monoclinic BiRuPb2O6 (#14), (001) surface plane, 16.6 Å slab by r2SCAN+rVV10 (remark: not the ground state) => largest spin moment on one atom 1.614 μB
monoclinic V2O5 (#9), neutral interstitial helium atom, 28-atom supercell by TASK (remark: doubtful: the cells may differ in a second way, such as a distortion that only some of them made, so their differences needn't come from the stated change) => calculated widest gap near the Fermi level 2.110 eV, calculated gap between filled and empty levels 2.110 eV; vs experiment: undoped V2O5 (Pmmn): band gap 2.1 eV
orthorhombic Mg2CaS3 (#71), (010) surface plane, 8.1 Å slab by HSE06 => surface energy 0.4 J/m2
Y2Zn6Ge3 (P-62m) by PBEsol (remark: without LO-TO splitting) => highest zone-center phonon frequency 256 cm-1
orthorhombic GaCu2Pt5 (#55), (100) surface plane, 8.1 Å slab by r2SCAN => density of states within about 0.2 eV of the Fermi level 0.801 states/eV per atom
monoclinic Pt9Pd3Nb4 (#8) by BEEF-vdW => density of states within about 0.4 eV of the Fermi level 0.606 states/eV per atom, energy of mixing from NbPt3 and NbPd3 in the Pmmn structure -14.74 meV/atom
tetragonal BiMgCs (#129), (100) surface plane, 5.0 Å slab by HSE12s => calculated smallest direct gap 1.295 eV
GaAl4P2As3 (I-4m2), neutral As vacancy (site 2 of 2), 50-atom cell by M06-SX => calculated widest gap near the Fermi level 0.856 eV, calculated gap between filled and empty levels 0.507 eV, net spin moment of the cell 1 μB, largest spin moment on one atom 0.054 μB
TiRhCu2 (I4/mmm), Hf substituting for Ti, 1 in 9 by MACE-MPA-0 (machine-learned potential) => substitution energy -0.4 eV
orthorhombic MoNbB2 (#38) by BEEF-vdW => density of states within about 0.4 eV of the Fermi level 0.386 states/eV per atom
Ba6Ni2SiO7 (P1), far pair by PBEsol (remark: doubtful) => calculated widest gap near the Fermi level 0.567 eV
Nb2Sn3 (Cmce), (010) surface, 10.1 Å film by r2SCAN => surface energy 1.0 J/m2
tetragonal AgPd3Ti2 (#123) by MACE-MPA-0 (machine-learned potential) => elastic constant C44 52.86 GPa, Poisson's ratio (Hill average) 0.371, longitudinal speed of sound in a polycrystal 4.359 km/s, transverse speed of sound in a polycrystal 1.976 km/s, elastic Debye temperature 262.4 K
MgMnIn4S8 (R3m), Sn substituting for In (4-fold site), 1 in 8 by HISS (remark: not the ground state) => density of states within about 0.4 eV of the Fermi level 0.051 states/eV per atom, spin polarisation near the Fermi level -19.31 %, net spin moment of the cell 9.528 μB, largest spin moment on one atom 4.614 μB
Ca2ScAg3 (P4/mmm) by r2SCAN => formation energy -0.3 eV/atom
TaRu2Ge, (100) film, about 8 Å thick (on the ordered crystal's own axes) by HSE12 => work function 4.7 eV
orthorhombic PtNa2Te2 (#36), (100) surface plane, 7.8 Å slab by PBEsol => surface energy 0.6 J/m2
orthorhombic SnRb2As2 (#72), arsenic-site phosphorus, 1 in every 12 substituted by HSE06 => calculated widest gap near the Fermi level 1.509 eV, calculated gap between filled and empty levels 1.509 eV
ZnTiO3 (P-1), neutral Zn vacancy, 30-atom cell by r2SCAN => net spin moment of the cell 2 μB, largest spin moment on one atom 0.746 μB
monoclinic CsTeSe3 (#14), (001) surface plane, 6.5 Å slab by HSE06 => calculated smallest direct gap 1.074 eV
monoclinic SnCuSbSe3 (#11), neutral antimony antisite on the selenium site (next to 3 Cu), 24-atom supercell by HSE06 => calculated gap between filled and empty levels 0.000 eV
trigonal ZrHfCTe (#164), neutral tellurium antisite on the hafnium site, 32-atom supercell by PBEsol => density of states within about 0.4 eV of the Fermi level 0.277 states/eV per atom
Pt3Se4 (I41/amd), Ni substituting for Pt (6-fold site), 1 in 12 by TM (remark: doubtful: it includes the strain energy of another functional's geometry) => substitution energy -0.1 eV
monoclinic VHfO4 (#13), (010) surface plane, 10.2 Å slab by r2SCAN => surface energy 1.0 J/m2
orthorhombic ordered Cd0.75Hg0.25S (#31), (010) surface plane, 14.3 Å slab by HSE06 => mean distance to the nearest neighbour 2.503 Å, distance between the film's outermost nuclei 12.46 Å, shortest distance between two atoms 2.403 Å
triclinic ordered Hf0.5ZrTi0.5MoO6 (#1) by SevenNet-l3i5 (machine-learned potential) => bulk modulus 165 GPa
Ca2LaInS4 (P2/m) by PBEsol => shear modulus (Hill average) 25.21 GPa, Young's modulus (Hill average) 65.19 GPa, highest zone-centre vibration of the computed cell 255.8 cm⁻¹, Poisson's ratio (Hill average) 0.293, longitudinal speed of sound in a polycrystal 4.691 km/s, transverse speed of sound in a polycrystal 2.539 km/s
NaLa2C3O9F (P-6m2), S substituting for O (3-fold site), 1 in 27 by DD-RSH-CAM => calculated widest gap near the Fermi level 7.287 eV, calculated gap between filled and empty levels 7.287 eV
hexagonal PdBaO3 (#186), (10-10) surface plane, 19.6 Å slab by LDA => electron affinity 2.3 eV
monoclinic ordered Ba2AsCl0.5I0.5 (#10), chlorine-site selenium, 1 in every 4 substituted by PBEsol => net spin moment of the cell 0.996 μB, largest spin moment on one atom 0.191 μB
orthorhombic CdGePAs (#24) by AM05 (remark: doubtful: it includes the strain energy of another functional's geometry) => formation energy -0.1 eV/atom
monoclinic Ag3SbTe4 (#12) by LDA => density of states within about 0.4 eV of the Fermi level 0.434 states/eV per atom